When the band of the Si-O stretch of O bonded to B and Si (mixed with the B-Cl stretch of Cl bonded to B; one mode per cell) at the reacting site after the step O-SiMe3* + BCl3 → O-BCl2* + SiMe3Cl (earlier: SiMe3(NMe2) binds at O-H and loses NMe2 as HNMe2) on alpha-cristobalite SiO2 (101) surface carrying 4.9 × 10¹⁴ single silanols/cm² (1.6 nm² cell) is calculated with PBEsol (remark: not checked against measurements; the product may have lower forms), the I_IR per cell (E ⊥ surface) is 0.3 km/mol.